Computed values

* Hf4GePN2 (space group P-6m2): hybrid DFT (HSE06) theoretical band gap 0.00 eV
* orthorhombic Sc2NbVO8 (space group Amm2): r2SCANh theoretical band gap 4.61 eV